| compound | symmetry | method | mean atomic volume [Å³/atom] |
|---|---|---|---|
| AgZn2GaTe4 | #121 | optPBE-vdW | 31.0 |
| AuAsO4 | #15 | LDA | 14.7 |